Calculated properties

crystal & case & theory & remark & result \\
\hline
glassy Hf₂Si₂O₅N₂ & reaction Hf-O + NH3 → Hf-NH2 + H-O of one molecule with one Hf-O bond, attack on Hf (linked to 5 O, 2 N) with O leaving (linked to 1 Si, 2 Hf, at 87° and 108° to the breaking bond), for one representative linkage of 2.33 Å & PBE0-D3(BJ) on r²SCAN+rVV10 geometries & barely checked against measurements; a learned potential made the glass; other bonds change too; probably about 0.2 eV too low, to judge by coupled cluster on molecules; the search is unsure in glasses with a metal; the attacked bond doesn't fully break & TS energy (relative to the isolated molecule and bare glass) 1.50 eV \\
amorphous ZnSnO3 & reaction Sn-O + H2 → Sn-H + H-O of one molecule with one Sn-O bond, at one 2 Å bond picked as typical, with the attacked Sn bonded to 5 O, and the leaving O to 2 Sn and 1 Zn at angles of 126° and 132° to the bond & r²SCAN+rVV10 & barely checked against measurements; a learned potential made the glass; probably about 0.2 eV too low, to judge by coupled cluster on molecules; the search is unsure in glasses with a metal; reducing the cations instead may be far more favourable; the attacked bond doesn't fully break & TS energy (relative to the isolated molecule and bare glass) 1.49 eV; barrier height from the molecule's lowest-energy configuration adjacent to the bond 1.13 eV \\
amorphous SiBCN with 8% H (modelled as Si28B24N54C8H10) & reaction B-N + CH3OH → B-OCH3 + H-N of one molecule with one B-N bond, at one 1.51 Å bond picked as typical, with the attacked B bonded to 2 N and 1 C, and the leaving N to 1 B and 2 Si at angles of 124° and 140° to the bond & PBE0-D3(BJ) on r²SCAN+rVV10 geometries & barely checked against measurements; the glass is a bond-switching model; this glass's gap and easiest reactions may be those of defects; probably about 0.2 eV too low, to judge by coupled cluster on molecules; the attacked bond doesn't fully break & TS energy (relative to the isolated molecule and bare glass) 2.01 eV; barrier height from the molecule's lowest-energy configuration adjacent to the bond 2.65 eV \\
amorphous SrTiO3 & reaction Ti-O + NH3 → Ti-NH2 + H-O of one molecule with one Ti-O bond, at one 1.83 Å bond picked as typical, with the attacked Ti bonded to 5 O, and the leaving O to 2 Ti and 2 Sr at angles of 90°, 94° and 129° to the bond & rev-vdW-DF2 on r²SCAN+rVV10 geometries & barely checked against measurements; a learned potential made the glass; other bonds change too; probably about 0.2 eV too low, to judge by coupled cluster on molecules; the search is unsure in glasses with a metal; the attacked bond doesn't fully break & TS energy (relative to the isolated molecule and bare glass) 1.87 eV \\
amorphous Nb2O5 & reaction Nb-O + CH3OH → Nb-OCH3 + H-O of one molecule with one Nb-O bond, at one 1.8 Å bond picked for a low product, with the attacked Nb bonded to 5 O, and the leaving O to 2 Nb at an angle of 142° to the bond & r²SCAN+rVV10 & barely checked against measurements; a learned potential made the glass; other bonds change too; probably about 0.2 eV too low, to judge by coupled cluster on molecules; the search is unsure in glasses with a metal; the attacked bond doesn't fully break & TS energy (relative to the isolated molecule and bare glass) 0.37 eV; barrier height from the molecule's lowest-energy configuration adjacent to the bond 0.91 eV \\
glassy GeSe₂ & reaction Ge-Se + NH3 → Ge-NH2 + H-Se of one molecule with one Ge-Se bond, for one 2.4 Å Ge–Se bond chosen for its low-energy transition state, attacked Ge coordinated by 4 Se, leaving Se by 2 Ge, Ge–Se–Ge angle 79° & r²SCAN on r²SCAN+rVV10 geometries & barely checked against measurements; a learned potential made the glass; probably about 0.2 eV too low, to judge by coupled cluster on molecules; a higher saddle may lie on the way & TS energy (relative to the isolated molecule and bare glass) 0.47 eV; barrier height from the molecule's lowest-energy configuration adjacent to the bond 0.78 eV \\
glassy MgSiO₃ & reaction Mg-O + NH3 → Mg-NH2 + H-O of one molecule with one Mg-O bond, minimum encountered when sampling such bonds & rev-vdW-DF2 on r²SCAN+rVV10 geometries & barely checked against measurements; a learned potential made the glass; probably about 0.2 eV too low, to judge by coupled cluster on molecules; the search is unsure in glasses with a metal; the attacked bond doesn't fully break & TS energy (relative to the isolated molecule and bare glass) 0.03 eV \\
hydroxylated monoclinic HfO₂(1̄11) with 2.3 terminal OH, 2.3 bridging OH and 2.3 H₂O per nm² & reaction O-H* + InMe3 → O-InMe2* + CH4 (first ligand exchange), lateral cell area of 1.31 nm² & HSE06-D3(BJ)//r²SCAN+rVV10 & r2SCAN+rVV10 missed its lab check on barriers & apparent barrier referenced to separated reactants -0.46 eV; reverse reaction barrier relative to the adsorbed product state 2.00 eV \\
non-crystalline SiCN hydrogenated to 21 at.% H (cell formula Si₄₆N₃₂C₂₆H₂₈) & reaction Si-N + H2 → Si-H + H-N of one molecule with one Si-N bond, one bond picked for low TS energy, r = 1.94 Å, attacked Si coordination: 2 N + 2 C, leaving N coordination: 3 Si (103°, 144° to the bond) & rev-vdW-DF2 on r²SCAN+rVV10 geometries & barely checked against measurements; the glass is a bond-switching model; this glass's gap and easiest reactions may be those of defects; probably about 0.2 eV too low, to judge by coupled cluster on molecules & TS energy (relative to the isolated molecule and bare glass) 1.30 eV; barrier height from the molecule's lowest-energy configuration adjacent to the bond 0.87 eV \\
glassy GeS₂ & reaction S-S + H2O → S-OH + H-S of one molecule with one S-S bond, at one 2.05 Å bond picked for a low product, with the attacked S bonded to 2 S, and the leaving S to 1 S and 1 Ge at an angle of 98° to the bond & r²SCAN+rVV10 & barely checked against measurements; a learned potential made the glass; probably about 0.2 eV too low, to judge by coupled cluster on molecules & TS energy (relative to the isolated molecule and bare glass) 1.83 eV; barrier height from the molecule's lowest-energy configuration adjacent to the bond 2.25 eV \\
glassy TiSi₂O₆ & reaction Si-O + NH3 → Si-NH2 + H-O of one molecule with one Si-O bond, one site selected for a low-lying product, d(Si–O) = 1.61 Å, ∠Si–O–Ti = 159°, attacked Si with 4 O neighbors, leaving O with 1 Si and 1 Ti & PBE0-D3(BJ) on r²SCAN+rVV10 geometries & barely checked against measurements; a learned potential made the glass; other bonds change too; probably about 0.2 eV too low, to judge by coupled cluster on molecules; the search is unsure in glasses with a metal; the highest of 3 saddles; includes a lasting rearrangement of the glass & TS energy (relative to the isolated molecule and bare glass) 0.04 eV \\
SiCO glass without hydrogen (carbon content 9 at.%, represented by Si₄₂C₁₀O₆₄) & reaction Si-C + HBr → Si-Br + H-C of one molecule with one Si-C bond, at one 1.88 Å Si–C bond selected for a low transition-state energy, attacked Si coordinated by 2 O and 2 C, leaving C by 4 Si at 87°, 109° and 139° to that bond & PBE0-D3(BJ) on r²SCAN+rVV10 geometries & barely checked against measurements; the glass is a bond-switching model; probably about 0.2 eV too low, to judge by coupled cluster on molecules & TS energy (relative to the isolated molecule and bare glass) 1.39 eV; barrier height from the molecule's lowest-energy configuration adjacent to the bond 1.87 eV \\
NH₂/NH-terminated a-Si₃N₄ (4.3 NH₂ nm⁻², 4.3 NH nm⁻²) & etch step (*N)2SiF2 + HF(g) + H2O(g) → (*N)SiF3 + *NH + H2O(g) (HF breaking the Si-N back bond, with H2O as the proton's relay; once the site has reacted with 1 HF), Si site with initial bond lengths Si-F 1.59, 1.60 Å and Si-N 1.71, 1.73 Å, breaking the 1.71 Å bond, 1.16 nm² cell & HSE06-D3(BJ)//r²SCAN+rVV10 & r2SCAN+rVV10 missed its lab check on barriers; its edge-sharing tetrahedra may be unusually reactive; one patch of a glass that a learned potential made; one site of one small amorphous model; the surface is metastable, as it has a lower form & ΔE‡ measured from the separated reactants 0.27 eV; activation energy of the reverse reaction starting from the adsorbed products 1.50 eV \\
phosphosilicate glass with one P to eight Si (modelled as Si32P4O74) & reaction Si-O + H2S → Si-SH + H-O of one molecule with one Si-O bond, at one 1.63 Å bond picked for a low product, with the attacked Si bonded to 4 O, and the leaving O to 2 Si at an angle of 137° to the bond & r²SCAN+rVV10 & barely checked against measurements; the glass is a bond-switching model; probably about 0.2 eV too low, to judge by coupled cluster on molecules & TS energy (relative to the isolated molecule and bare glass) 2.71 eV; barrier height from the molecule's lowest-energy configuration adjacent to the bond 3.17 eV \\
fluorinated bixbyite In2O3(111), with 3.4 F per nm² & ligand transfer F* + Al(CH3)3 → CH3* + AlF(CH3)2, which hands CH3 to a top In atom (originally bonded to 3 O and 3 F; already with 2 CH3 in place of as many F; already 2.7 Å from its original site), 1.78 nm² cell & HSE06-D3(BJ)//r²SCAN+rVV10 & r2SCAN+rVV10 missed its lab check on barriers; a higher saddle may lie on the way & energy of the TS referenced to the separated reactants -1.13 eV \\
bare Cu(110) & reaction CoCp(CO)2 → Co(C5H5)(CO)* + CO* (dissociative adsorption), 1.08 nm² cell & r²SCAN+rVV10 & this method missed its lab check on barriers; a higher saddle may lie on the way; a structure isn't fully relaxed & apparent barrier referenced to separated reactants -1.70 eV; backward reaction barrier 0.51 eV \\